Computed values

At the HSE03 level, perovskite HgTiO3 [R-3c] shows a calculated energy band gap of 2.58 eV.